HSE predicts that cubic Hf<sub>2</sub>IrCu in Fm-3m (remark: without LO-TO splitting) has a highest Γ-point phonon frequency of 146 cm⁻¹. GGA-PBEsol predicts that β-beryllium monoxide (ε_[100] = +3%, uniaxial) (remark: without LO-TO splitting) has a highest Γ-point phonon frequency of 962 cm⁻¹. In experiments on unstrained BeO (bromellite, P63mc), the highest zone-centre phonon is 1097 cm⁻¹ (Raman). PET-MAD-S 1.6 (machine-learned potential) gives rhombohedral In<sub>3</sub>Al<sub>2</sub>Sb<sub>2</sub>As<sub>3</sub> in R3m (ε_[1-100] = +1%, uniaxial) (remark: without LO-TO splitting) a highest Γ-point phonon frequency of 356 cm⁻¹. SevenNet-l3i5 (machine-learned potential) predicts that cubic ScAgCuSn in F-43m (remark: without LO-TO splitting) has a highest Γ-point phonon frequency of 182 cm⁻¹.